DFT results

Experimentally, VPt3 (phase not stated) has an ordered moment of 1 μB (for V, 1.7 K, atomically ordered). DFT-r2SCAN predicts that L12 VPt3 has a density of states within about 0.2 eV of the Fermi level of 0.929 states/eV per atom, a spin polarisation near the Fermi level of 61.99 % and a largest spin moment on one atom of 1.665 μB.

DFT-r2SCAN gives a (111)-oriented film of Au (about 12 Å thick, with Pt for the outermost Au) a density of states within about 0.2 eV of the Fermi level of 0.439 states/eV per atom.

DFT-PBE gives a (11-20)-oriented EuGe2 surface in P6/mmm (11.0 Å film) (remark: doubtful) a density of states within about 0.2 eV of the Fermi level of 1.057 states/eV per atom and a spin polarisation near the Fermi level of 55.24 %.

DFT-PBEsol predicts that a (001)-oriented Pd surface in Fm-3m (5.9 Å film) has a density of states within about 0.2 eV of the Fermi level of 2.238 states/eV per atom.

DFT-PBE predicts that the (001) surface of RhGe in Pnma (6.5 Å film) (remark: doubtful) has a density of states within about 0.2 eV of the Fermi level of 0.300 states/eV per atom.

DFT-PBE predicts that a (11-20)-oriented RuCuAl4 surface in R-3m (4.0 Å film) has a density of states within about 0.2 eV of the Fermi level of 0.685 states/eV per atom.

DFT-PBE gives a (110)-oriented inverse Heusler Cr2CoAl surface (6.1 Å film) (remark: doubtful) a density of states within about 0.2 eV of the Fermi level of 1.553 states/eV per atom.

DFT-PBE predicts that WMo in Cmmm has a density of states within about 0.2 eV of the Fermi level of 0.532 states/eV per atom and a mean Fermi velocity of 7.765 10⁵ m/s.